Computed values

According to r2SCAN+rVV10, the neutral point defect V_Sc in GaIn2Sc2N5 (R-3m, no. 166) (30-atom cell, μ_i = μ_i(pure element)) has a defect formation enthalpy ΔH_f of 9.61 eV.

At the HSE06@PBE level, AlBiB2O6 (C2, no. 5) shows a calculated band-gap energy of 5.55 eV.